Calculated properties

Li2Mg2TlGaO6 [C2] by MACE-MPA-0 (machine-learned potential) -> G_VRH 65.68 GPa, Young's modulus (Voigt–Reuss–Hill average) 165.0 GPa, isotropic Poisson ratio (VRH) 0.257, aggregate compressional wave velocity V_P 5.872 km/s, S-wave velocity of the polycrystalline material 3.360 km/s, Θ_D (elastic) 511.0 K
rhombohedral Ni₅Pb [#155] by PBEsol -> density ρ 11.32 g cm⁻³, mean nearest-neighbour distance 2.521 Å, lattice parameter a 4.471 Å, c-axis length 12.72 Å, average distance from the Ni site to its 12 nearest neighbors 2.586 Å
Mg2Rh6C [Fm-3m] by LDA -> cell volume per atom 13.0 Å3/atom
RbNaTeCl6 [P312] by LDA -> formation energy per atom -1.35 eV/atom
monoclinic Sr₅MgO₆ [#12], +1% equibiaxial strain in (100) by PBEsol -> computed E_g (direct) 3.413 eV
BaCaF2Br2 [P4mm] by MS1 -> cell volume per atom 23.1 Å3/atom
Li2BaCdSb2 [C2/m] by HSEsol+SOC (remark: doubtful: this method may have relaxed the cell to another structure than the given one) -> cell volume per atom 25.5 Å3/atom
tetragonal YBiO₂I₂ [#99] by HSE06+D3(BJ) -> compression modulus 43 GPa
trigonal Au₂Al₃ [#164] by PBEsol -> cell volume per atom 17.6 Å3/atom
trigonal CsNaMoCl₆ [#149] by MACE-MPA-0 (machine-learned potential) -> elastic stiffness constant C44 5.41 GPa, isotropic Poisson ratio (VRH) 0.360, aggregate compressional wave velocity V_P 2.476 km/s, S-wave velocity of the polycrystalline material 1.156 km/s, Θ_D (elastic) 117.8 K
rhombohedral CrRu₂In [#166] by HSE06 (remark: not the ground state; doubtful) -> formation energy per atom 0.06 eV/atom
tetragonal AlYSn₂ [#139] by PBEsol -> elastic stiffness constant C13 41.44 GPa, elastic stiffness constant C33 126.0 GPa, elastic stiffness constant C44 40.66 GPa, Drude ħω_p (rms average over x, y and z) 5.628 eV, Drude ħω_p (ab-plane component) 5.951 eV, unscreened plasma frequency along c 4.919 eV
hexagonal Zn₄InGaO₇ [#194], -3.6% equibiaxial strain in (112̄0) by SevenNet-0 (machine-learned potential) -> total energy per atom referenced to zero strain 18.89 meV atom⁻¹, average in-plane normal stress (+ tensile, − compressive) -6.520 GPa
monoclinic Zr₆Al₂GaC₃ [#12], -1% equibiaxial strain in (001) by r2SCAN -> computed band gap E_g 0.00 eV
tetragonal AlB₄N₅ [#82] by PET-MAD-S 1.6 (machine-learned potential) -> compression modulus 368 GPa
cubic CsRbSe [#216] by MS2 -> cell volume per atom 46.8 Å3/atom